We ran r2SCAN+rVV10 on Ge2TeSe (R-3m) and found that its shear modulus G is 49 GPa and its tensile modulus is 114 GPa.
When Fe₇Ga₃ (#12) is calculated with DFT (r2SCAN), the mass density is 8.06 g/cc, the ΔE vs. competing phases is 18 meV atom⁻¹, the E_coh is 4.22 eV atom⁻¹ and the N(E_F) is 0.42 per eV per atom.